{"formula": "LiInO2", "sg": "I41/amd, tetragonal", "xc": "r²SCAN + spin-orbit coupling", "SOC-induced valence-band spin splitting [meV]": 0.00, "linear-in-k valence-band spin-splitting parameter [eV Å]": 0.00, "conduction-band spin splitting Δ_c [meV]": 0.00, "conduction-band spin-splitting coefficient α [eV Å]": 0.00}
{"formula": "triclinic Na4P4O12·4H2O", "xc": "r²SCAN + spin-orbit coupling", "SOC-induced valence-band spin splitting [meV]": 0.00, "linear-in-k valence-band spin-splitting parameter [eV Å]": 0.00, "conduction-band spin splitting Δ_c [meV]": 0.00, "conduction-band spin-splitting coefficient α [eV Å]": 0.00}
{"formula": "CsRbGeTeS2", "sg": "C2/m", "xc": "r²SCAN + spin-orbit coupling", "SOC-induced valence-band spin splitting [meV]": 0.00, "linear-in-k valence-band spin-splitting parameter [eV Å]": 0.00, "conduction-band spin splitting Δ_c [meV]": 0.00, "conduction-band spin-splitting coefficient α [eV Å]": 0.00}
{"formula": "C4H5N3O5", "sg": "P-1", "xc": "r²SCAN + spin-orbit coupling", "SOC-induced valence-band spin splitting [meV]": 0.00, "linear-in-k valence-band spin-splitting parameter [eV Å]": 0.00, "conduction-band spin splitting Δ_c [meV]": 0.00, "conduction-band spin-splitting coefficient α [eV Å]": 0.00}
{"formula": "Cs5TlCl6", "sg": "C2/m, monoclinic", "xc": "r²SCAN + spin-orbit coupling", "SOC-induced valence-band spin splitting [meV]": 0.00, "linear-in-k valence-band spin-splitting parameter [eV Å]": 0.00, "conduction-band spin splitting Δ_c [meV]": 0.00, "conduction-band spin-splitting coefficient α [eV Å]": 0.00}
{"formula": "C8H6N2O5W", "sg": "P-1, triclinic", "xc": "r²SCAN + spin-orbit coupling", "SOC-induced valence-band spin splitting [meV]": 0.00, "linear-in-k valence-band spin-splitting parameter [eV Å]": 0.00, "conduction-band spin splitting Δ_c [meV]": 0.00, "conduction-band spin-splitting coefficient α [eV Å]": 0.00}
{"formula": "In2TeSe2", "sg": "I41md", "xc": "r²SCAN + spin-orbit coupling", "SOC-induced valence-band spin splitting [meV]": 0.00, "conduction-band spin splitting Δ_c [meV]": 5, "conduction-band spin-splitting coefficient α [eV Å]": 0.32}
{"formula": "C12H11CdN5O6", "sg": "P-1, triclinic", "xc": "r²SCAN + spin-orbit coupling", "SOC-induced valence-band spin splitting [meV]": 0.00, "linear-in-k valence-band spin-splitting parameter [eV Å]": 0.00, "conduction-band spin splitting Δ_c [meV]": 0.00, "conduction-band spin-splitting coefficient α [eV Å]": 0.00}
{"formula": "Rb2PbF4", "sg": "Pbam, orthorhombic", "xc": "r²SCAN + spin-orbit coupling", "SOC-induced valence-band spin splitting [meV]": 0.00, "linear-in-k valence-band spin-splitting parameter [eV Å]": 0.00, "conduction-band spin splitting Δ_c [meV]": 0.00, "conduction-band spin-splitting coefficient α [eV Å]": 0.00}
{"formula": "TlIn4I5", "sg": "R-3m, rhombohedral", "xc": "r²SCAN + spin-orbit coupling", "SOC-induced valence-band spin splitting [meV]": 0.00, "linear-in-k valence-band spin-splitting parameter [eV Å]": 0.00, "conduction-band spin splitting Δ_c [meV]": 0.00, "conduction-band spin-splitting coefficient α [eV Å]": 0.00}
{"formula": "Ra3P2S8", "sg": "P-3m1, trigonal", "xc": "r²SCAN + spin-orbit coupling", "SOC-induced valence-band spin splitting [meV]": 0.00, "linear-in-k valence-band spin-splitting parameter [eV Å]": 0.00, "conduction-band spin splitting Δ_c [meV]": 0.00, "conduction-band spin-splitting coefficient α [eV Å]": 0.00}
{"formula": "C7H10BrNO4S", "sg": "P-1, triclinic", "xc": "r²SCAN + spin-orbit coupling", "SOC-induced valence-band spin splitting [meV]": 0.00, "linear-in-k valence-band spin-splitting parameter [eV Å]": 0.00, "conduction-band spin splitting Δ_c [meV]": 0.00, "conduction-band spin-splitting coefficient α [eV Å]": 0.00}